Computed values

We ran r2SCAN+rVV10 on rescaled rev-vdW-DF2 geometries on inward diffusion of P at the Sc-terminated ScSi(010) surface (axes c < a < b, 1.7 P atoms/nm², from its most stable site on the surface to that 2.15 to 4.3 Å deep) (remark: not checked against measurements; run without spin, though it may be magnetic; the saddle leads to a state with a displaced host atom) and found that its overall barrier (without zero-point energy) is 4.03 eV.

We ran HSE06-D3(BJ)//r2SCAN+rVV10 on the ligand transfer F* + Sn(acac)2 → acac* + SnF(acac), which hands acac to a top Al atom (originally bonded to 5 F) on AlF3 in the amorphous phase (1.39 nm² surface cell) (remark: r2SCAN+rVV10 missed its lab check on barriers; a higher saddle may lie on the way; a lower path may exist; a more strongly bound state lies off this path; one site of one small amorphous model; the barrier may be largely the molecule's release from another site; the saddle may be that of another motion) and found that its overall barrier (largest rise from any state to a later one, desorption included) is 2.37 eV.

We ran BEEF-vdW on rescaled rev-vdW-DF2 geometries on inward diffusion of S at the Si-terminated hexagonal MoSi2(10-11) surface (1.4 S atoms/nm², from its most stable site on the surface to that up to 2.15 Å deep) (remark: not checked against measurements; the saddle leads to a state with a displaced host atom) and found that its overall barrier (without zero-point energy) is 5.46 eV.

When the reaction O-AlEt2* + H2 → O-AlHEt* + C2H6 (co-reactant's ligand exchange; following O-H* + AlEt3 → O-AlEt2* + C2H6; the grafted Al is bonded to one O and one OH of the surface) on α-cristobalite SiO2(101) slab with 4.9 single Si–OH groups per square nanometer of surface (1.63 nm² supercell) is calculated with HSE06-D3(BJ)//r2SCAN+rVV10 (remark: r2SCAN+rVV10 missed its lab check on barriers; includes a rearrangement after desorption), the overall barrier (largest rise from any state to a later one, desorption included) is 1.58 eV.

When the reaction O-H* + Zr(NMe2)4 → O-Zr(NMe2)3* + HNMe2 (first ligand exchange) on amorphous HfO2 with a surface OH concentration of 6.7 per nm² (1.19 nm² surface cell) is calculated with ωB97M-V//r2SCAN+rVV10 (remark: r2SCAN+rVV10 missed its lab check on barriers; no saddle was found; one patch of a glass that a learned potential made; the barrier from the intact adsorbed state is unknown), the overall barrier (largest rise from any state to a later one, desorption included) is 0.88 eV.

We ran rev-vdW-DF2//r2SCAN+rVV10 on the ligand transfer F* + TiCl4 → Cl* + TiFCl3, which hands Cl to a top Ca atom (originally bonded to 7 F) on CaF2(111) (1.52 nm² cell) (remark: r2SCAN+rVV10 missed its lab check on barriers; a higher saddle may lie on the way; a more strongly bound state lies off this path) and found that its overall barrier (largest rise from any state to a later one, desorption included) is 0.81 eV.

When inward hopping of H atoms at the RuAl(110) surface with Al/Ru termination (θ_H = 10.5 nm⁻² (8 atoms/cell), least-bound atom, IS: lowest subsurface minimum at depth ≤ 2.15 Å, FS: lowest minimum at depth 2.15–4.3 Å, rest of the adlayer still adsorbed) is calculated with RPBE on rescaled rev-vdW-DF2 geometries (remark: not checked against measurements), the overall barrier (without zero-point energy) is 0.14 eV.

We ran HSE06-D3(BJ)//r2SCAN+rVV10 with a ωB97M-V cluster correction on the etch step (*Si)2(*SiF)Si• + SF4(g) → (*Si)2(*SiF)SiF + SF3(g) (the dangling bond taking F from SF4) on Si(100)(2×1) with two F atoms per dimer (one on each Si) (1.18 nm² surface cell) (remark: r2SCAN+rVV10 missed its lab check on barriers; a structure isn't fully relaxed; semilocal DFT tends to lower or remove radicals' barriers) and found that its overall barrier (largest rise from any state to a later one, desorption included) is 0.37 eV.

When the ligand transfer F* + SiHCl(CH3)2 → Cl* + SiHF(CH3)2, which hands Cl to a top Ga atom (originally bonded to 5 F) on GaF3 in the amorphous phase (1.39 nm² surface cell) is calculated with ωB97M-V//r2SCAN+rVV10 (remark: r2SCAN+rVV10 missed its lab check on barriers; a more strongly bound state lies off this path; one site of one small amorphous model), the overall barrier (largest rise from any state to a later one, desorption included) is 0.55 eV.

We ran ωB97M-V//r2SCAN+rVV10 on the etch step *PH2 + *PH → *P + PH3(g) (PH3 forming from PH2 and a neighbouring PH; once the site has reacted with 3 HCl) on adsorbate-free InP(110) (1.47 nm² surface cell) (remark: not checked against measurements; a better way to the gas may need less; a higher saddle may lie on the way; the initial surface may have a lower form; the reference surface relaxed to a lower form; the saddle covers only a later part of the step) and found that its overall barrier (largest rise from any state to a later one, desorption included) is 1.52 eV.

When the reaction O-H* + MgCp2 → O-Mg(C5H5)* + CpH (first ligand exchange) on hydroxylated α-Al2O3(0001), with 15.3 bridging OH per nm² (1.37 nm² cell) is calculated with r2SCAN+rVV10 (remark: this method missed its lab check on barriers; a higher saddle may lie on the way; the path ends above the lowest product, and the step's own rise may be far lower), the overall barrier (largest rise from any state to a later one, desorption included) is 0.98 eV.

We ran rev-vdW-DF2 on S diffusion into the Ru(0001) surface (areal density 1.7 S nm⁻², inward hop from the lowest-energy on-surface site to the lowest-energy site between 2.15 and 4.3 Å deep) (remark: not checked against measurements; the saddle leads to a state with a displaced host atom) and found that its overall barrier (without zero-point energy) is 6.83 eV and its zero-point correction to the barrier is 0.01 eV.

When inward diffusion of S on N-terminated ε-TaN (10-11) (areal density 1.2 S nm⁻², inward hop from the lowest-energy on-surface site to the lowest-energy site between 2.15 and 4.3 Å deep) is calculated with rev-vdW-DF2 (remark: not checked against measurements; the saddle leads to a state with a displaced host atom), the overall barrier (without zero-point energy) is 9.95 eV.

We ran r2SCAN+rVV10 on rescaled rev-vdW-DF2 geometries on Si out-diffusion at the Pt(111) surface (2.1 Si/nm², subsurface (≤ 2.15 Å deep) → surface, most stable site of each) (remark: not checked against measurements; metastable, as a structure with a displaced host atom lies lower; a lower route may have been missed; a lower minimum on the inner side makes the barrier from there higher; the saddle leads to a state with a displaced host atom) and found that its overall barrier (without zero-point energy) is 0.54 eV.

When the reaction O-H* + Ta(NtBu)(NEt2)3 → O-Ta(NtBu)(NEt2)2* + HNEt2 (first ligand exchange) on monoclinic ZrO2(001) ALD starting surface with 7.5 bridging hydroxyls (OH) per nm² (1.07 nm² surface cell) is calculated with r2SCAN+rVV10 (remark: this method missed its lab check on barriers; a lower path may exist; the path ends above the lowest product, and the step's own rise may be far lower), the overall barrier (largest rise from any state to a later one, desorption included) is 0.91 eV.

We ran BEEF-vdW on rescaled rev-vdW-DF2 geometries on F out-diffusion at the Pd(111) surface (the most weakly bound atom of an adsorbed layer of 5.0 F atoms/nm² (3 per cell), with the others left on the surface, from its most stable site 2.15 to 4.3 Å deep to that on the surface) (remark: not checked against measurements; a host atom moved far off its site; the saddle leads to a state with a displaced host atom) and found that its overall barrier (without zero-point energy) is 0.54 eV.

We ran RPBE//r2SCAN+rVV10 on the ligand transfer F* + GeCl4 → Cl* + GeFCl3, which hands Cl to a top In atom (originally bonded to 6 F) on InF3(01-12) (1.17 nm² cell) (remark: r2SCAN+rVV10 missed its lab check on barriers; a more strongly bound state lies off this path) and found that its overall barrier (largest rise from any state to a later one, desorption included) is 0.87 eV.

When inward hopping of B atoms at the TiSi(210) surface with Si/Ti termination (axes b < c < a, 1.0 B atoms/nm², from its most stable site up to 2.15 Å deep to that 2.15 to 4.3 Å deep) is calculated with r2SCAN+rVV10 on rescaled rev-vdW-DF2 geometries (remark: not checked against measurements; run without spin, though it may be magnetic; a host atom moved far off its site), the overall barrier (without zero-point energy) is 2.94 eV.

We ran HSE06-D3(BJ)//r2SCAN+rVV10 on the etch step *Al + *OH + HCl(g) + H2O(g) → *Al-Cl + H2O(g) + H2O(g) (HCl turning OH into H2O, with H2O as the proton's relay) on AlN(0001), with OH on three in four of the top Al atoms and H2O on the rest (1.00 nm² cell) (remark: not checked against measurements; a better way to the gas may need less; a higher saddle may lie on the way; a lower path may exist; other bonds change too; the polar slab has an unscreened field; the saddle covers only a later part of the step; the surface is metastable, as it has a lower form) and found that its overall barrier (largest rise from any state to a later one, desorption included) is 3.27 eV.

When S diffusion toward the bulk at the Al-terminated Al3Ti(110) surface (areal density 1.4 S nm⁻², inward hop from the lowest-energy on-surface site to the lowest-energy site between 2.15 and 5 Å deep) is calculated with BEEF-vdW on rescaled rev-vdW-DF2 geometries (remark: not checked against measurements; the saddle leads to a state with a displaced host atom), the overall barrier (without zero-point energy) is 4.99 eV.

When the etch step (*Ge)SiI3 + H(g) → *Ge• + SiHI3(g) (H• breaking the last Si-Ge back bond, from the Si side) on H-Ge(111) surface with each top Ge atom singly terminated (1.25 nm² surface cell) is calculated with HSE06-D3(BJ)//r2SCAN+rVV10 (remark: this method missed its lab check on barriers; a lower path may exist; any barrier to the etchant's arrival is left out; for an etchant aimed at that atom, though a free one may go elsewhere; semilocal DFT tends to lower or remove radicals' barriers), the overall barrier (largest rise from any state to a later one, desorption included) is 0.71 eV.

When outward diffusion of N at the Mo(100) surface (1.3 N atoms/nm², from its most stable site 2.15 to 4.3 Å deep to that up to 2.15 Å deep) is calculated with r2SCAN+rVV10 on rescaled rev-vdW-DF2 geometries (remark: the same calculation in rev-vdW-DF2 missed its lab check), the overall barrier (without zero-point energy) is 1.06 eV.

When the ligand transfer F* + SiHCl(CH3)2 → Cl* + SiHF(CH3)2, which hands Cl to the added Hf atom (originally bonded to 6 F) on HfF4(100) with one added HfF4 unit (1.52 nm² surface cell) is calculated with r2SCAN+rVV10 (remark: this method missed its lab check on barriers; a more strongly bound state lies off this path), the overall barrier (largest rise from any state to a later one, desorption included) is 0.80 eV.

When the ligand transfer F* + HCl → Cl* + HF, which hands Cl to a top Pb atom (originally bonded to 7 F) on β-PbF2(111) (1.35 nm² cell) is calculated with ωB97M-V//r2SCAN+rVV10 (remark: r2SCAN+rVV10 missed its lab check on barriers; a higher saddle may lie on the way; no saddle was found; other bonds change too), the overall barrier (largest rise from any state to a later one, desorption included) is 0.66 eV.